Calculated properties

DFT (r2SCAN) run on low-density amorphous InGaZnO4 (5.24 g/cm³), O atom (bonded to 1 In and 2 Ga; 2.53 Å from the defect) at interstitial H (charge -1; as H on metal; nearest metals In at 1.9 Å, In at 2.1 Å, Ga at 3.1 Å, Ga at 3.1 Å and Zn at 3.4 Å) (remark: such values missed their lab check; a learned potential made the glass; usually not the lowest form at this charge) finished: ¹⁷O C_Q = 5.85 MHz, asymmetry parameter η of the electric field gradient tensor = 0.24